Calculated properties

* silicon (Si), Al diffusing interstitially, path: the lowest for long-range travel, charge +1: GGA-PBEsol (remark: a rival form or path lies close; the same calculation in r2SCAN missed its lab check) migration volume (positive if pressure raises the barrier) 0.9 Å³, slope of the migration barrier with tensile biaxial strain in the (001) plane (minimum over orientations) -13 meV/%, slope of the migration barrier with tensile biaxial strain in the (001) plane (maximum over orientations) 6 meV/%, slope of the migration barrier with tensile strain under uniaxial stress along [110] (minimum over orientations) -31 meV/%, slope of the migration barrier with tensile strain under uniaxial stress along [110] (maximum over orientations) 34 meV/%
* gallium(III) nitride (GaN), Sb incorporated on the N sublattice, charge +1, spin 1/2, about C1 symmetry, nucleus: Sb with 4 Ga at 2.40 to 2.48 Å, part of the defect and with the most spin: DD-PBE0 on HSE06 geometries (remark: the isotropic part lacks core polarization) isotropic ¹²¹Sb hyperfine coupling a -156 MHz, axial ¹²¹Sb hyperfine coupling b (A∥ = a + 2b) 393 MHz
* NH2 adsorbed on bare RuAl(110), coverage 1.00 per nm², intact: vdW-DF2 (remark: the same calculation in r2SCAN+rVV10 missed its lab check) adsorption energy (negative if bound) -2.61 eV
* c-boron arsenide, N at an interstitial site, charge -1, no free-carrier scattering, 1e20 defects/cm³: PBEsol (partly with r2SCAN force constants) + T-matrix and Boltzmann transport (remark: the same calculation in r2SCAN missed its lab check on dopants that give free carriers; from a small supercell, whose images affect the defect strongly; rough, as an atom is too loosely held to be harmonic; rough, as it relaxed to another structure than r2SCAN's; that move may be an artifact of one k-point; rough, as its distortion may be an artifact of one k-point) lattice thermal conductivity at 200 K 252 W/(m K), lattice thermal conductivity at 400 K 159 W/(m K), lattice thermal conductivity at 600 K 125 W/(m K)
* gas-phase dissociation HfCp2F⁺ → HfCp2 + F⁺: ωB97M-V//ωB97X-D3(BJ) (remark: not checked against measurements; a ground state's spin is unsure) dissociation energy at 0 K 18.53 eV
* amorphous Al₂O₃ with 7.2 F/nm², ligand transfer F* + AlCl(CH3)2 → CH3* + AlFCl(CH3), which hands CH3 to a top Al atom (originally bonded to 2 O and 2 F), 1.11 nm² cell: HSE06-D3(BJ)//r2SCAN+rVV10 (remark: not checked against measurements; one patch of a glass that a learned potential made; the surface is metastable, as it has a lower form) adsorption energy before reaction (negative if bound) -2.03 eV, reaction energy (from the separated reactants to the separated products) -0.13 eV, reaction energy (from the separated reactants to the adsorbed products, before desorption) -1.48 eV, desorption energy of the gaseous product 1.35 eV
* splitting of SiHCH₃* into CH₃* and SiH* on the TaSi₂(101̄2) surface with silicon as the outermost layer: harmonic transition-state theory on rev-vdW-DF2 (remark: this method missed its lab check on barriers; the surface itself rearranges) log10 of the forward rate constant in s⁻¹ (200 °C) -1.1, log10 of the forward rate constant in s⁻¹ (300 °C) 1.3, log10 of the forward rate constant in s⁻¹ (400 °C) 2.9
* zircon-type ZrSiO₄, Cu at an interstitial site: HSE (remark: a lower state may be missing; the carriers may be the host's own; a charge may not be stable; a further charge may be stable; this method missed its lab check) highest stable charge 3 e, lowest stable charge -1 e